{"compound": "Ti8C5", "space_group": "R-3m", "method": "r2SCAN+rVV10//rev-vdW-DF2", "remark": "not checked against measurements", "harmonic enthalpy of formation at 298 K [eV/atom]": -0.895}
{"compound": "tetragonal trinickel phosphide", "method": "r2SCAN+rVV10//rev-vdW-DF2", "remark": "not checked against measurements", "harmonic enthalpy of formation at 298 K (from solid Ni and black phosphorus) [eV/atom]": -0.445}